Simulation summary

r2SCAN+U run on Ag₅Cu₂F₁₂ [Cm, no. 8] finished: average Bader volume of Ag = 16.4 Å^3, average Bader volume of Cu = 8.6 Å^3, average Bader volume of F = 13.0 Å^3
r²SCAN run on Sc₃Mn₂PtGe₃ [Amm2, no. 38] finished: bulk modulus B = 108 GPa
r²SCAN run on Ni5GeB2 [I4/mcm] finished: enthalpy of formation = -0.25 eV atom⁻¹
r²SCAN run on Hf₃CoCu₂Al₃ [P-62m, no. 189] finished: second-order elastic constant C11 = 236 GPa, second-order elastic constant C12 = 94.0 GPa, second-order elastic constant C13 = 116 GPa, second-order elastic constant C33 = 208 GPa, second-order elastic constant C44 = 117 GPa
r²SCAN run on UO₂(H₃PO₂)(H₂PO₂)₂ [P2₁2₁2₁, no. 19] finished: ⟨q_Bader⟩(U) = 3.14 e, ⟨q_Bader⟩(H) = -0.37 e, ⟨q_Bader⟩(P) = 3.43 e, ⟨q_Bader⟩(O) = -1.35 e
r²SCAN run on PtAuGa [Imm2, no. 44] finished: bare Drude plasma energy = 4.98 eV, smallest eigenvalue of the unscreened plasma frequency tensor = 4.20 eV, negative of the ratio of the real to the imaginary part of the permittivity at 633 nm = 0.31, solar absorptivity of the opaque material = 36 %, visible light transmittance of a 10 nm film = 24 %, width of the hyperbolic frequency range = 0.00 eV
r2SCAN+U+rVV10 run on CsTiBr₄ [C2/c, no. 15] finished: ⟨q_Bader⟩(Cs) = 0.87 e, ⟨q_Bader⟩(Ti) = 1.79 e, ⟨q_Bader⟩(Br) = -0.67 e
r2SCAN+rVV10 run on K₄AgPu₃S₈ [C2/m, no. 12] finished: plutonium 5f band centre (filled states only, Fermi level at zero) = -1.55 eV, S 3p electron count per atom (filled states) = 4.7, sulfur 3p band centre (filled states only, Fermi level at zero) = -2.60 eV
r²SCAN run on LiNiPa₂S₅ [Cmc2₁, no. 36] finished: sulfur 3p band centre (filled states only, Fermi level at zero) = -3.93 eV
r2SCAN+rVV10 run on Cs2AsBr5 [I4mm] finished: mh* (ab plane) = 1.4 m0
r2SCAN+U+rVV10 run on KMnCl4 [C2/c] finished: atomic volume = 28.5 Å^3/atom
r2SCAN+rVV10 run on C₇H₁₄NNaO₉P₂ [P-1, no. 2] finished: effective mass of electrons = 15.00 m0
r2SCAN+rVV10 run on ZrSnPo [P4/nmm, no. 129] finished: abs. cross section per particle volume (small sphere in water, 400–700 nm) = 9.0 μm²/μm³, abs. cross section per particle volume (small sphere in water, 700–1350 nm) = 3.4 μm²/μm³
r²SCAN run on UAs₂ [Pnma, no. 62] finished: average Bader volume of U = 20.4 Å^3, average Bader volume of As = 23.0 Å^3
r²SCAN run on Y₆CoZn [I4/mmm, no. 139] finished: net magnetic moment μ = 0.00 μ_B/atom
r²SCAN run on SrRh₂Ga₃ [P6/mmm, no. 191] finished: ε2^inter(3 eV) = 7.7, ε2^inter(5 eV) = 7.0
r²SCAN run on Sc₂Ru₃Zn [R-3m, no. 166] finished: ⟨q_Bader⟩(Sc) = 1.55 e, ⟨q_Bader⟩(Ru) = -0.97 e, ⟨q_Bader⟩(Zn) = -0.17 e
r²SCAN run on Sc₅PtIn₄ [P4/mmm, no. 123] finished: G = 36.5 GPa, Young's modulus (Y) = 94.9 GPa, Poisson's ratio = 0.30, ρ = 6.79 g/cm3, modulus of hydrostatic compression = 78.6 GPa, elastic anisotropy index Aᵁ = 1.5
r2SCAN+rVV10 shifted to the HSE06 gap run on GaH₄Br [P1, no. 1] finished: index of refraction at 589 nm for light polarized 12° from the c-axis = 1.79, real part of the refractive index at 589 nm with the electric field 28° off the a axis = 2.04, refractive index n at 24° from [010] (λ = 589 nm) = 2.08
r²SCAN run on LuNbO₄ [C2/m, no. 12] finished: energy spacing of the two uppermost valence bands = 0.01 eV
r²SCAN run on LaMg₂Cu [Cmcm, no. 63] finished: La 5d electron count per atom (filled states) = 2.9, lanthanum 5d band centre (filled states only, Fermi level at zero) = -1.67 eV, La 4f electron count per atom (filled states) = 0.1, lanthanum 4f band centre (filled states only, Fermi level at zero) = -1.28 eV, Cu 3d electron count per atom (filled states) = 9.8, copper 3d band centre (filled states only, Fermi level at zero) = -3.29 eV
r2SCAN+U+rVV10 run on (NH₄)₂VOF₄·H₂O [P2₁/c, no. 14] finished: fully spin-polarised energy range at the top of the valence band = 2.64 eV, E_CBM(opposite spin) − E_CBM = 0.76 eV
r²SCAN run on Sc₂Ru₂Si₂C [C2/m, no. 12] finished: ρλ along the worst axis = 23.6 ×10⁻¹⁶ Ω m²
r²SCAN run on IrPdB [P2₁/m, no. 11] finished: ε2^inter(0.5 eV) = 40, ε2^inter(0.75 eV) = 36, ε2^inter(1 eV) = 28, ε2^inter(1.25 eV) = 26, ε2^inter(1.5 eV) = 22, ε2^inter(2 eV) = 17